DFT results

With r2SCAN ΔSCF on r2SCAN+rVV10 geometries, we obtain for an O atom (in ClMoO2; bonded to Mo) of reacted MoO2Cl2 (split into ClMoO2 (on Ga and O) and Cl (on Zn)) on clean surface of InGaZnO4 in the amorphous phase (0.86 nm⁻² coverage) (remark: its lab check passed, but had no case like this; one small patch, and a learned potential made the glass; other products may be lower) an O 1s CLS in the initial-state approximation, relative to the substrate peak of 1.78 eV.
Calculations on a Cl atom (in Cl3Hf; bonded to Hf; one of 3 alike) of reacted HfCl4 (split into Cl3Hf (on O) and Cl (on Si)) on CH3-functionalized a-SiO2 with 4.1 Si-CH3 sites per nm² (0.69 nm⁻² coverage) with r2SCAN on r2SCAN+rVV10 geometries (remark: one small patch, and a learned potential made the glass; other products may be lower) yield an atoms-in-molecules (AIM) charge on Cl in the ground state of -0.61 e, a Bader charge of Cl with the core hole (hole charge included) of 0.11 e and a gain in QTAIM electron population of the adsorbate due to the core hole (exaggerates the charge transfer) of 0.15.
Calculations on an unsupported 5-cation-layer HfO2 (111) slab cleaved from the centrosymmetric orthorhombic Pbcn phase (2 adsorbed H2O per face per 48 Å² surface unit cell, indices based on a 4.9 × 5.7 × 5.2 Å unit cell) with one-shot HSE06 on r2SCAN+rVV10 orbitals and geometries (remark: not checked against measurements) yield an excess energy over the bulk monoclinic (P21/c) polymorph and free H2O molecules at 0 K of 139.3 meV per cation and an E_rel of the parent crystal (reference: bulk monoclinic P21/c) of 65.4 meV per cation.